Computed values

formula & case & method & remark & core-level Hf 4f7/2 binding-energy shift (relative to the substrate's own line) [eV] & initial-state part of the Hf 4f7/2 shift (relative to the substrate's own line) [eV] & final-state (screening) part of the Hf 4f7/2 shift (relative to the substrate's own line) [eV] \\
\hline
bare monoclinic HfO2(-111) & surface Hf atom (bonded to 6 O, and to F of the adsorbate; 1.4 Å below the adsorbate-free surface's top heavy atom) beside intact adsorbed XeF2, coverage 0.76 per nm² & r²SCAN ΔSCF on r²SCAN+rVV10 geometries & its lab check passed, but had no case like this; at best metastable, as a reacted form is lower; less sure for a transition metal in a compound & 0.18 & 0.09 & 0.09 \\